Calculations on indium impurity on a germanium site at a pure-edge Lomer dislocation in germanium in No. 227 (Burgers vector 1/2⟨110⟩, line along ⟨110⟩, glide plane (001), core structure: 5/7 ring, one defect per 16.1 Å of line) with DFT-r2SCAN (remark: the crystal between the cell's cores is strongly sheared) yield a shortest interatomic distance from In in the bulk crystal (charge state -1) of 2.56 Å and a Löwdin atomic charge on In in the bulk (q = -1) of 0.05 e.